Calculated properties

1. beta-Ga2O3 [C2/m], Zr on Ga's site next to a vacancy of Ga, on the Ga site with 4 O neighbours at a mean 1.84 Å and the Ga site with 4 O neighbours at a mean 1.84 Å, net spin 1 μB at charge +1 and 2 μB at charge 0, in a metastable form at charge +1: HISS (remark: it has rearranged away from the named sites; one charge is never the lowest (negative U); may be a broken-symmetry spin state; its two charges lie on unlike sites; from an extrapolated curve; such barriers missed their lab check, and real ones can be far lower) classical capture barrier from the configuration-coordinate curves (electron capture at charge +1) 1.19 eV, Marcus capture barrier (electron capture at charge +1) 1.58 eV